{"compound": "monoclinic hafnium dioxide", "system": "carbon-hydrogen pair (C_O–Hᵢ), charge 0, spin 1/2, on the O site with 3 Hf at a mean 2.08 Å, about C1 symmetry, nucleus: Hf with 6 O at 2.03 to 2.27 Å and 1 C at 2.30 Å, 2.3 Å from the atom with the most spin", "method": "r2SCAN on HSE06 geometries", "remark": "this charge is never the stable one; the isotropic part lacks core polarization", "¹⁷⁷Hf isotropic hyperfine parameter a_iso [MHz]": 52.6, "¹⁷⁷Hf anisotropic hyperfine parameter b (A∥ = a + 2b) [MHz]": 5.57}